[B2GP-PLYP-D3(BJ)//ωB97X-D3(BJ)] F⁻ + AlHF⁺ ion-pair channel of gas-phase AlHF2 under electron impact (remark: not checked against measurements): thermodynamic threshold energy at 0 K = 11.10 eV
[ωB97M-V//ωB97X-D3(BJ)] gas-phase EI fragmentation pathway SiF(NH3) + e⁻ → Si(NH3) + F⁺ + 2e⁻ (remark: not checked against measurements): thermodynamic threshold energy at 0 K = 23.40 eV
[ωB97M-V//ωB97X-D3(BJ)] gas-phase dissociative electron attachment e⁻ + InCl(NEtMe) → In(NEtMe)⁻ + Cl (remark: not checked against measurements): thermodynamic threshold energy at 0 K = 2.37 eV
[PBE0-D3(BJ)//ωB97X-D3(BJ)] gas-phase reaction e + Os(OH)4 → OH⁺ + Os(OH)3 + 2e (remark: not checked against measurements; a ground state's spin is unsure): thermodynamic threshold energy at 0 K = 16.04 eV
[B2GP-PLYP-D3(BJ)//ωB97X-D3(BJ)] the gas-phase dissociative electron attachment e⁻ + Ru(acac)2 → Ru(acac)⁻ + acac, acac: acetylacetonato (remark: not checked against measurements): thermodynamic threshold energy at 0 K = 4.00 eV
[B2GP-PLYP-D3(BJ)//ωB97X-D3(BJ)] gas-phase dissociative electron attachment e⁻ + SnMe(NMe2)3 → Sn(NMe2)3 + CH3⁻ (remark: not checked against measurements): thermodynamic threshold energy at 0 K = 2.64 eV
[r2SCAN-D4//ωB97X-D3(BJ)] gas-phase dissociative ionization e⁻ + ZrCpMe2 → ZrMe2⁺ + Cp + 2 e⁻ (remark: not checked against measurements): thermodynamic threshold energy at 0 K = 10.51 eV
[r2SCAN-D4//ωB97X-D3(BJ)] dissociative attachment process e + SnH2I → I⁻ + SnH2 in the gas phase (remark: not checked against measurements): thermodynamic threshold energy at 0 K = -1.08 eV
[ωB97M-V//ωB97X-D3(BJ)] reaction SeHF(g) + e⁻ → SeF⁺(g) + H(g) + 2e⁻ (remark: not checked against measurements): thermodynamic threshold energy at 0 K = 12.82 eV
[B2GP-PLYP-D3(BJ)//ωB97X-D3(BJ)] the gas-phase dissociative ionization e⁻ + CF3NO → CF3N⁺ (rearranged) + O + 2 e⁻, parent molecule: trifluoronitrosomethane (remark: this method's mean absolute error is over its lab check's limit): thermodynamic threshold energy at 0 K = 16.15 eV
[ωB97M-V//ωB97X-D3(BJ)] OH⁻ + SnO fragmentation channel in DEA to gaseous SnO(OH) (remark: not checked against measurements): thermodynamic threshold energy at 0 K = 0.31 eV
[CCSD(T)//ωB97X-D3(BJ)] the gas-phase ion-pair formation e⁻ + c-C2H4O → C2H3O⁺ (SMILES [CH]1CO1) + H⁻ + e⁻, parent molecule: ethylene oxide (remark: not checked against measurements): thermodynamic threshold energy at 0 K = 11.21 eV
[PBE0-D3(BJ)//ωB97X-D3(BJ)] PF3⁻ + RhH(PF3)2 fragmentation channel in DEA to gaseous RhH(PF3)3 (remark: not checked against measurements): thermodynamic threshold energy at 0 K = 2.00 eV
[B2GP-PLYP-D3(BJ)//ωB97X-D3(BJ)] the gas-phase ion-pair formation e⁻ + CFBr3 → CFBr2⁺ + Br⁻ + e⁻ (remark: not checked against measurements): thermodynamic threshold energy at 0 K = 7.19 eV
[CCSD(T)//ωB97X-D3(BJ)] neutral loss of NH2 on electron ionization of gaseous AsH(NH2) (products: AsH⁺ + NH2 + 2 e⁻) (remark: not checked against measurements): thermodynamic threshold energy at 0 K = 12.23 eV
[PBE0-D3(BJ)//ωB97X-D3(BJ)] dissociative electron attachment to gas-phase FeCl2(CO)3 producing FeCl2(CO)2⁻ and CO (remark: not checked against measurements; a ground state's spin is unsure): thermodynamic threshold energy at 0 K = -2.43 eV